Compound; Space group; Case; Theory; Result
HfCaGeO5; C2/c; +3% biaxial strain in the (001) plane, other dimensions held; DFT (PBEsol); "energy difference ΔE with respect to the unstrained lattice 18.36 meV atom⁻¹; average in-plane normal stress (+ tensile, − compressive) 6.921 GPa"
CoTi2H2; I4/mmm; -; DFT (PBEsol); net magnetic moment μ 0.15 Bohr magnetons per atom
AlGa2Y2BAs6; C2; -; DFT-LDA; electron band mass 0.25 mₑ
AgAuRb2Te2; C2/m; -; DFT (PBEsol); hole effective mass (harmonic mean over directions) 0.747 mₑ
GaIn2P2As; I-4m2; -; hybrid DFT (HSE06); theoretical energy band gap 1.23 eV
BiIn2AgS2; I-4m2; -; PET-MAD-S 1.6 (machine-learned potential); incompressibility 47 GPa
NbZr2HfN4; I4/mmm; -; hybrid DFT (HSE06); theoretical energy band gap 0.00 eV
GeSi8C; R3m; +1.5% biaxial strain in the (10-10) plane, other dimensions held; PET-OMat-S (machine-learned potential); "energy difference ΔE with respect to the unstrained lattice 5.742 meV atom⁻¹; average in-plane normal stress (+ tensile, − compressive) 3.193 GPa"